Simulation summary

When the (100) face of Bi$_{2}$Os$_{2}$O$_{7}$ pyrochlore is calculated with r2SCAN meta-GGA, the valence band maximum below the vacuum level is 4.51 eV.
We ran r2SCAN+rVV10 on the (0001) face of CdI2-type germanium disulphide and found that its valence band maximum below the vacuum level is 6.70 eV.
We ran r2SCAN meta-GGA on the (001) surface of Ra2ZrS4 in Pnma and found that its valence band maximum below the vacuum level is 4.90 eV.
We ran r2SCAN meta-GGA on the (100) face of orthorhombic BaSc$_{2}$S$_{4}$ in Pnma, orthorhombic and found that its valence band maximum below the vacuum level is 3.72 eV.
We ran r2SCAN+rVV10 on the (11-20) surface of HgInAsSe in R3m and found that its valence band maximum below the vacuum level is 5.38 eV.
We ran r2SCAN meta-GGA on the (110) face of chalcopyrite cadmium silicon diarsenide in I$\bar{4}$2d, tetragonal and found that its valence band maximum below the vacuum level is 5.43 eV.
When the (11-1) surface of La2NpO6 in C2/m is calculated with r2SCAN meta-GGA, the valence band maximum below the vacuum level is 5.39 eV.
We ran r2SCAN meta-GGA on the (101) face of monoclinic Cd$_{2}$Si$_{2}$As$_{3}$P in C2, monoclinic and found that its valence band maximum below the vacuum level is 5.39 eV.